DFT results

compound  symmetry  case  method  remark  result  expt.
SnTi2Ba3O9  Cmmm, orthorhombic  -  GGA-PBE  -  ΔH_f -2.76 eV atom⁻¹  -
NbWS3Se  P3m1  As substituting for S (site 2 of 3), 1 in 12  PBE+D3(BJ)  doubtful  electronic density of states near the Fermi level (within about 0.4 eV) 0.496 states/eV per atom  -
3R-MoSSe  -  ultrathin sheet, 4 monolayers  PW91  doubtful: the gap is so narrow that the bands may be crossed or inverted  calculated min. direct gap 0.300 eV  -
MnTiCaSrO6  Pmmm, orthorhombic  -  SevenNet-l3i5+D3(BJ) (machine-learned potential)  -  highest phonon frequency at q = 0 for the cell used in the calculation 762.7 cm⁻¹  -
GaGe2SbTe5  P3m1  neutral Te vacancy (next to 6 Ge), 36-atom cell  rev-vdW-DF2  -  electronic density of states near the Fermi level (within about 0.4 eV) 0.335 states/eV per atom  -
B2 ZnAu  -  Al_Zn defect, sublattice concentration 1/16  GGA-PBE  -  lattice constant a 3.188 angstrom; average distance from the dopant site to its 8 nearest neighbors 2.722 angstrom; ΔV_atom/V_atom 0.138 %  -
Ge5SiN8  R-3m  neutral N vacancy (next to 4 Ge), 28-atom cell, from the pure elements  GGA-PBE  -  formation enthalpy 2.32 eV  -
Ti2TaVSi8  C222  -  GGA-PBEsol  -  ΔH_f -0.62 eV atom⁻¹  -
TiZrNO  R3m, rhombohedral  neutral Ti_Zr defect, periodic cell with 28 atoms  r²SCAN  -  electronic density of states near the Fermi level (within about 0.4 eV) 0.406 states/eV per atom  -
ordered RuGe0.5Si0.5  P21, monoclinic  Mn_Ru defect (next to 3 Ge, 6 Ru and 4 Si), sublattice concentration 1/16  GGA-PBE  doubtful: the moment doesn't fit the electron count, so bands are partly filled on this k-mesh  net spin magnetic moment per cell 1.616 Bohr magnetons; maximum local spin moment 1.989 Bohr magnetons  -
PdPtGe2  Pmn21, orthorhombic  (100)-oriented surface, 5.5 Å thick film  r²SCAN  -  electronic density of states near the Fermi level (within about 0.2 eV) 0.488 states/eV per atom  -
PdCo3  Imm2, orthorhombic  -  GGA-PBEsol  -  ΔH_f 0.08 eV atom⁻¹  -
GaSc2N3  I4/mmm, tetragonal  (110)-oriented surface, 8.8 Å thick film  GGA-PBEsol  -  ionisation energy 3.90 eV  -
B6P  R-3m, rhombohedral  (0001)-oriented surface, 7.9 Å thick film  r²SCAN  -  surface formation energy 3.01 J/m²  -
CoAg  P-6m2  (11-20) surface, 9.5 Å film  MACE-MPA-0 (machine-learned potential)  -  surface formation energy 0.70 J/m²  -
ReSb4  P-1, triclinic  -  PET-OMAD-S (machine-learned potential)  -  bulk modulus K 80 GPa  -
Fe4InAgO8  I-4m2, tetragonal  neutral V_O defect (next to 1 Ag and 3 Fe), supercell size: 28 atoms, reference: pure elements  WC  doubtful: it includes the strain energy of another functional's geometry  formation enthalpy 2.17 eV  -
SnTiSe4  P2/m, monoclinic  ultrathin sheet, 1 monolayer  PBE+D3(BJ)  -  electronic density of states near the Fermi level (within about 0.2 eV) 0.206 states/eV per atom  -
Bi2Te2S  R-3m, rhombohedral  ultrathin sheet, 1 monolayer  PET-OMAD-S+D3(BJ) (machine-learned potential)  -  min. optical phonon freq. at Γ (imag. as negative) 39.04 cm⁻¹  -
ordered Mg0.5Cd0.5Al0.5In1.5S4  R3m, rhombohedral  -  r²SCAN  -  ΔH_mix relative to MgCdIn4S8 (F-43m) and MgCdAl4S8 (F-43m) 14.19 meV/atom  -
MnP-type PtSi  -  (100)-oriented surface, 11.1 Å thick film  GGA-PBEsol  -  electron work function 5.07 eV  PtSi (Pnma): work function 4.97 eV
BiSn  Cmce, orthorhombic  -  MACE-MPA-0 (machine-learned potential)  -  ΔH_f 0.05 eV atom⁻¹  -
InLi  Pm-3m, cubic  (110)-oriented surface, 4.7 Å thick film  LDA  -  electronic density of states near the Fermi level (within about 0.2 eV) 0.337 states/eV per atom  -
AlIn2P3  P3m1, trigonal  neutral In_i defect, periodic cell with 24 atoms  GGA-PBEsol  doubtful  net spin magnetic moment per cell 0.220 Bohr magnetons; maximum local spin moment 0.011 Bohr magnetons  -